Crystal	Space group	Case	Theory	Remark	Calculated bandgap energy [eV]	expt.
Ba2SnPbO6	No. 123	at 8 GPa	r²SCAN	doubtful: the gap is so narrow that the bands may be crossed or inverted	0.08	-
Ruddlesden–Popper Sr3Ti2O7	-	-1% biaxial strain in the (001) plane	PBE	-	1.98	unstrained Sr3Ti2O7 (layered perovskite, I4/mmm): band gap 3.2 eV
ScVC2	No. 166	+2.4% biaxial strain in the (10-10) plane	PBEsol	-	0.00	-
w-BN	P63mc	-1.5% biaxial strain in the (0001) plane	GW (G₀W₀@PBEsol)	-	6.61	unstrained BN (hexagonal, P63/mmc): band gap 6.4 eV (approximate)
NaLuTi2O6	No. 38	at 2.5 GPa	r²SCAN+rVV10	-	2.82	-
SnGeSeTe	No. 25	+1.5% biaxial strain in the (001) plane	HSE06	doubtful: the step to a band edge, which was taken from another method's bands, may not hold here	0.00	-
Ta2W2Mo3	No. 12	-0.8% biaxial strain in the (001) plane	PBEsol	-	0.00	-
Au6SnSb	Pmm2	-	LDA	-	0.00	-